At the r2SCAN level, Ir2Pd3 (R-3m, No. 166) shows a permittivity at 633 nm (ε1) of -26 and a permittivity at 633 nm (ε2) of 25.